Simulation summary

At the DFT-r2SCAN level, L21 ScNi₂Al shows a plasma energy of 5.4 eV, a root mean square Fermi speed of 0.53 ×10⁶ m/s, a coupling weighted logarithmic mean phonon energy of 15 meV, a coupling weighted root mean square phonon energy of 19 meV, a lambda times mean square phonon energy of 110 meV² and a phonon energy below which half of lambda lies of 16 meV.
At the PBEsol with spin–orbit coupling level, Sr2MgAu4Al3 (P-4m2) shows a plasma energy (a) of 4.8 eV and a plasma energy (c) of 3.0 eV.